Computed values

M-YTaO₄, oxygen-site bromine (3-fold site), on 1 of 16 sublattice sites / OFR2 / net spin moment of the cell 1 μB